Compound & Symmetry & System & Theory & Cohesive energy of the solid [eV per atom] \\
\hline
hexagonal BSb & P6$_3$mc & - & AFQMC & 4.146 \\
trigonal CdHgS$_2$ & P3m1 & 1 + 1 superlattice & AFQMC & 2.438 \\